Relaxed structures from a DFT study of Al on W's site in free-standing monolayer 2H-WS2

They can include metastable forms and reference structures, such as a clean host or a free molecule. Learned potentials proposed many of the starting structures, and made any amorphous part.

A slab (AlS72W35, charge -1), relaxed in rev-vdW-DF2:
108
Lattice="19.0394 0 0 -9.5197 16.4886 0 0 0 19" pbc="T T F"
S 3.181 1.837 7.926
S 6.353 1.833 7.928
S 9.521 1.832 7.926
S 12.693 1.832 7.926
S 15.877 1.826 7.937
S -1.589 4.618 7.916
S 1.594 4.606 7.922
S 4.764 4.585 7.928
S 7.935 4.581 7.927
S 11.108 4.581 7.927
S 14.28 4.582 7.925
S -3.173 7.337 7.925
S 0.002 7.342 7.925
S 3.174 7.335 7.924
S 6.347 7.329 7.926
S 9.521 7.329 7.927
S 12.695 7.329 7.926
S -4.752 10.073 7.925
S -1.584 10.078 7.924
S 1.583 10.077 7.924
S 4.752 10.069 7.924
S 7.933 10.076 7.926
S 11.108 10.076 7.926
S -6.316 12.804 7.917
S -3.161 12.819 7.925
S -0.002 12.821 7.924
S 3.157 12.815 7.924
S 6.314 12.8 7.915
S 9.52 12.836 7.937
S -4.734 15.566 7.923
S -1.581 15.57 7.924
S 1.576 15.569 7.924
S 4.722 15.556 7.914
S -0.003 1.866 7.96
S -7.905 15.553 7.96
S 7.894 15.55 7.962
Al 0.012 0.007 9.501
W 3.226 0.009 9.502
W 9.518 -0.001 9.502
W 7.937 2.749 9.502
W 11.107 2.747 9.501
W 14.281 2.749 9.5
W -1.593 2.814 9.5
W 1.621 2.789 9.502
W 4.766 2.751 9.502
W -3.175 5.51 9.501
W 0.001 5.517 9.501
W 3.176 5.511 9.502
W 6.349 5.499 9.502
W 9.522 5.497 9.501
W 12.695 5.498 9.501
W -4.758 8.246 9.501
W 4.758 8.244 9.502
W 7.933 8.245 9.501
W 11.109 8.245 9.501
W -1.585 8.252 9.502
W 1.588 8.251 9.502
W -6.335 10.984 9.501
W -3.166 10.99 9.502
W 0 10.992 9.502
W 3.166 10.987 9.501
W 6.334 10.982 9.501
W 9.522 10.993 9.501
W -7.881 13.702 9.501
W -4.742 13.731 9.502
W -1.581 13.738 9.502
W 1.578 13.736 9.501
W 4.739 13.728 9.5
W 7.88 13.69 9.5
W -3.159 16.484 9.502
W 3.158 16.482 9.5
W 6.276 16.466 9.5
S -0.004 1.865 11.042
S -7.906 15.553 11.042
S 7.893 15.55 11.038
S 3.181 1.837 11.078
S 6.353 1.833 11.077
S 9.522 1.832 11.077
S 12.693 1.832 11.075
S 15.877 1.825 11.063
S -1.59 4.617 11.086
S 1.594 4.605 11.081
S 4.764 4.586 11.077
S 7.936 4.582 11.076
S 11.109 4.58 11.075
S 14.28 4.581 11.076
S -3.173 7.337 11.078
S 0.002 7.342 11.079
S 3.174 7.335 11.08
S 6.348 7.33 11.077
S 9.521 7.329 11.075
S 12.695 7.329 11.077
S -4.753 10.072 11.078
S -1.584 10.078 11.08
S 1.584 10.077 11.079
S 4.752 10.07 11.078
S 7.933 10.076 11.075
S 11.108 10.076 11.076
S -6.317 12.803 11.086
S -3.161 12.819 11.079
S -0.001 12.822 11.08
S 3.158 12.816 11.078
S 6.314 12.8 11.086
S 9.519 12.836 11.064
S -4.735 15.566 11.082
S -1.58 15.57 11.08
S 1.577 15.569 11.078
S 4.722 15.556 11.086
